GeS2 (space group I-42d), Ge on S's site by r2SCAN with HSE06 band edges → photoluminescence linewidth at 300 K for recombination of a conduction-band electron with the defect in charge state +2 0.48 eV
InGa2Te3 (space group C2/m), O on Te's site, site 4i at 0.47 0 0.68, in the growth that favours it most by r2SCAN+rVV10 with HSE06 band edges (remark: further charges may be stable) → ΔH$_{f}$ (E$_{F}$ = E$_{VBM}$ + E$_{g}$/2) 1.38 eV
CuCr2Se4 (space group Fd-3m), (110) surface, ending in half a plane of Se over CuCrSe2 by r2SCAN meta-GGA → workfunction 5.69 eV
CaGe2O5 (space group Pbam), Ca and Ge on each other's sites, charge: 0 by r2SCAN meta-GGA → close anti-site pair energy 4.62 eV